DFT results

With HSE06, we obtain for cubic Co8In3Mn4Zn (Pm-3m) a computed band gap of 0.00 eV.
Calculations on rhombohedral ErS2Tl (R-3m) with r²SCAN yield a net magnetization of 0.75 Bohr magnetons per atom.
Calculations on Cr2NiB2 (Immm) with r2SCAN-L yield an electronic density of states near the Fermi level (within about 0.2 eV) of 0.582 states/eV per atom.
With EAM (force field), we obtain for Zr5Ni2Pt (P-4m2) a volume per atom of 18.9 Å3/atom.